Ta at the Σ3 (112)[1-10] symmetric tilt grain boundary in fcc Rh, substituting on the most open Rh site, one solute atom per 0.71 nm² by r2SCAN (remark: this method missed its lab check) -> solute binding energy relative to a substitutional site in bulk Rh, negative if bound 0.17 eV